DFT results

Formula	Symmetry	Case	Method	Remark	Smallest-magnitude principal value of the ⁹¹Zr hyperfine tensor [MHz]	Zirconium-91 principal hyperfine coupling (intermediate in magnitude) [MHz]	Zirconium-91 principal hyperfine coupling (largest in magnitude) [MHz]
ordered Hf0.5Zr0.5O2	Pc	C dopant on an O site paired with a W dopant on a Hf site, polar orthorhombic phase, Hf and Zr in alternate (001) planes, charge +1, spin 1/2, on the O site with 2 Hf and 1 Zr at a mean 2.11 Å, about C1 symmetry, nucleus: Zr with 6 O at 2.03 to 2.26 Å and 1 C at 2.36 Å, 2.36 Å from the atom with the most spin	DFT-HSE06	hardly checked against measurements for such a metal; this charge is never the stable one; the isotropic part is numerically unsure by about 3 MHz; the isotropic part lacks core polarization	2.39	3.79	4.17